HfZrSnO₆ (P3m1, trigonal) / r²SCAN+rVV10 (remark: doubtful: it includes the strain energy of another functional's geometry) / formation enthalpy: -3.16 eV atom⁻¹
ZrAl₂Ge (Pmm2, orthorhombic) / GGA-PBE / formation enthalpy: -0.27 eV atom⁻¹